{"formula": "low-density amorphous InGaZnO4 (5.53 g/cm³)", "case": "O atom (of a hydroxyl; neighbours In at 2.06 Å (which has 5 O), In at 2.10 Å (6 O); H at 0.988 Å; 0.99 Å from the defect) at interstitial H (charge +1; as a hydroxyl; nearest metals In at 2.6 Å, In at 2.6 Å, Ga at 2.8 Å, Zn at 3.1 Å and In at 3.1 Å)", "xc": "LAK on r²SCAN geometries", "remark": "such values missed their lab check; a learned potential made the glass; includes a lasting rearrangement of the glass; the sign means little, as η is near 1", "¹⁷O QCC (C_Q) [MHz]": 5.60, "quadrupolar asymmetry": 0.97}
{"formula": "amorphous indium gallium oxide with an atomic In:Ga ratio of 1:5", "case": "O atom (bonded to 3 Ga; 3.83 Å from the defect) at an O vacancy (charge +2; the missing O was bonded to 3 Ga; nearest metals Ga at 2.0 Å, Ga at 2.2 Å, Ga at 2.3 Å, Ga at 3.2 Å and Ga at 3.9 Å)", "xc": "HSE06 on r²SCAN geometries", "remark": "such values missed their lab check; a learned potential made the glass", "¹⁷O QCC (C_Q) [MHz]": 5.34}